With r2SCAN+U+rVV10, we obtain for monoclinic Cd2Ni3O8 (No. 12) a bulk modulus B of 169 GPa.
With DFT (r2SCAN), we obtain for tetragonal TiFe6Co (No. 139) a bulk modulus B of 170 GPa.
With DFT (r2SCAN), we obtain for monoclinic TiSi5O12 (No. 5) a bulk modulus B of 31 GPa.
Calculations on tetragonal ScNb4C4H (No. 87) with DFT (r2SCAN) yield a bulk modulus B of 224 GPa.
Calculations on rhombohedral TiVO3 (No. 155) with r2SCAN+U yield a bulk modulus B of 207 GPa.
With DFT (r2SCAN), we obtain for cubic KBaTlGe (No. 216) a bulk modulus B of 27 GPa.
With r2SCAN+rVV10, we obtain for SiS (Cmc21) a bulk modulus B of 31 GPa.
Calculations on orthorhombic RbCuO2 (No. 63) with r2SCAN+U yield a bulk modulus B of 38 GPa.
Calculations on NbWO5 (P4/n) with r2SCAN+U yield a bulk modulus B of 37 GPa.
Calculations on VWSe2S2 (P-6m2) with r2SCAN+rVV10 yield a bulk modulus B of 52 GPa.
Calculations on 211 MAX phase vanadium aluminum carbide with DFT (r2SCAN) yield a bulk modulus B of 186 GPa. As measured, it has a bulk modulus of 152 GPa (sound velocities).
Calculations on InV7O18 (C2) with r2SCAN+U yield a bulk modulus B of 37 GPa.
Calculations on cubic LaHfN2 (No. 227) with DFT (r2SCAN) yield a bulk modulus B of 197 GPa.
With r2SCAN+rVV10, we obtain for rhombohedral AlSi2P (No. 160) a bulk modulus B of 93 GPa.
With DFT-PBEsol, we obtain for trigonal Zr3C2Cl2 (No. 164) a bulk modulus B of 38 GPa.
With DFT (r2SCAN), we obtain for rhombohedral In3GeO6 (No. 148) a bulk modulus B of 160 GPa.
With DFT (r2SCAN), we obtain for trigonal TiRe2O6 (No. 162) a bulk modulus B of 281 GPa.
Calculations on BaCu2O2 (I41/amd) with r2SCAN+U yield a bulk modulus B of 76 GPa.
Calculations on hexagonal Zr3BeB5 (No. 187) with DFT (r2SCAN) yield a bulk modulus B of 221 GPa.
Calculations on tetragonal Cu4Ga3AlSe8 (No. 81) with DFT (r2SCAN) yield a bulk modulus B of 70 GPa.
With DFT (r2SCAN), we obtain for olivine-type Mn2SiS4 (Pnma) a bulk modulus B of 61 GPa.
With r2SCAN+U, we obtain for triclinic Fe9O10 (No. 2) a bulk modulus B of 165 GPa.
Calculations on cubic ordered Hg0.75Zn0.25S (No. 215) with r2SCAN+rVV10 yield a bulk modulus B of 66 GPa.
With DFT (r2SCAN), we obtain for tetragonal Mg2GaSbN4 (No. 121) a bulk modulus B of 147 GPa.